DFT results

Crystal & Functional & Remark & Adatom adsorption energy, E$_{ads}$ = E(slab+atom) − E(slab) − E(atom) [eV] \\
\hline
single In adatom on clean TiC(100) & r²SCAN+rVV10 & this method missed its lab check on metal adatoms & -2.315 \\
Pb monomer on Au(111) & r²SCAN+rVV10 & this method missed its lab check on metal adatoms & -3.487 \\
a single W adatom on two layers of pseudomorphic Cu on Ru(0001) & RPBE & the same calculation in r2SCAN+rVV10 missed its lab check on metal adatoms; the adatom is metastable, as it's lower once it enters or rearranges the surface; it's partly embedded in the top layer; functionals disagree on its spin; the added element's arrangement is assumed & -2.759 \\
a single W adatom on Ta(110) with Ga in a quarter of its top layer & RPBE & the same calculation in r2SCAN+rVV10 missed its lab check on metal adatoms; the added element's arrangement is assumed & -6.026 \\
single F adatom on bare rutile TiO2(110) & PBEsol & not checked against measurements; depends on the slab's thickness & -2.962 \\
Zn monomer on W(110) & r²SCAN+rVV10 & this method missed its lab check on metal adatoms & -1.996 \\
lone N adatom on the bare (010) face of NiSi (space group No. 62 in the Pnma setting, b shortest) & r²SCAN+rVV10 & not checked against measurements; the thin slab distorts; the surface is metastable, as it has a lower form & -5.975 \\
a single W adatom on Al(111) with Zn in a quarter of its top layer & RPBE & the same calculation in r2SCAN+rVV10 missed its lab check on metal adatoms; the adatom is metastable, as it's lower once it enters or rearranges the surface; the adatom is partly embedded, or the surface buckles under it; functionals disagree on its spin; the added element's arrangement is assumed & -4.314 \\
single Hf adatom on clean MgO(100) & PBEsol & the same calculation in r2SCAN+rVV10 missed its lab check on metal adatoms & -2.196 \\
isolated Bi adatom on single-layer WS$_2$ & HSE06+D3(BJ)//r²SCAN+rVV10 & the same calculation in r2SCAN+rVV10 missed its lab check on metal adatoms & -0.523 \\
atomic H on a single PtS$_2$ sheet (1T polytype, isolated adatom) & HSE06+D3(BJ)//r²SCAN+rVV10 & not checked against measurements & -1.527 \\
one Si adatom on a diamond(111) surface whose top C atoms each carry one H & HSE06+D3(BJ)//r²SCAN+rVV10 & not checked against measurements & -0.554 \\
single Pd adatom on clean NiAl(110) & rev-vdW-DF2 & the same calculation in r2SCAN+rVV10 missed its lab check on metal adatoms & -3.886 \\
a single Ag adatom on monolayer 1T-HfS2 & HSE06+D3(BJ)//r²SCAN+rVV10 & the same calculation in r2SCAN+rVV10 missed its lab check on metal adatoms; the program warned about an electronic state; may depend on the cell and k-mesh & -1.388 \\
single Ru adatom on a 1-ML pseudomorphic Cu overlayer on Pt(111) & RPBE & the same calculation in r2SCAN+rVV10 missed its lab check on metal adatoms; the adatom is metastable, as it's lower once it enters or rearranges the surface; it's partly embedded in the top layer; functionals disagree on its spin; the added element's arrangement is assumed & -3.028 \\
Zn monomer on Cu(111) & RPBE & the same calculation in r2SCAN+rVV10 missed its lab check on metal adatoms & -0.730 \\